Computed values

| Crystal | Space group | Case | Functional | Remark | Total magnetization of the cell [Bohr magnetons] | max. atomic spin moment ms [Bohr magnetons] |
|---|---|---|---|---|---|---|
| LiZnCl3 | Cmc21 | Cu substituting for Zn, 1 in 6 | rVV10 | - | 1 | 0.514 |
| In5Ga2As3Sb4 | No. 8 | Sb_In⁰ (site 5 of 5), 42-atom host supercell | mBEEF | doubtful | 0.444 | 0.079 |
| thortveitite-type In2Ge2O7 | No. 12 | Cu_In, substitution level 1/6 | r²SCAN | - | 2 | 1.054 |
| CdSnO2 | No. 11 | In_Sn (site 1 of 2), substitution level 1/8 | rVV10 | - | 1 | 0.068 |